* SiO2 (C2), V substituting for Si (site 4 of 4), 25% V: GGA-PBEsol net spin magnetization integrated over the cell 1 Bohr magnetons, maximum site-projected spin moment 0.755 Bohr magnetons
* Ga3Sb3Sc10 (P-62m, no. 189), neutral antimony vacancy, 32-atom cell: GGA-PBEsol mean density of states in a window of roughly ±0.4 eV centred on EF 0.900 states/eV per atom
* Zr2Nb2CN (P4mm), neutral C-on-N antisite, 24-atom cell: r²SCAN mean density of states in a window of roughly ±0.4 eV centred on EF 0.637 states/eV per atom
* KYIn2Br6 (R3), neutral Y-on-In antisite (site 2 of 2), 30-atom cell: GGA-PBEsol net spin magnetization integrated over the cell 2 Bohr magnetons, maximum site-projected spin moment 0.317 Bohr magnetons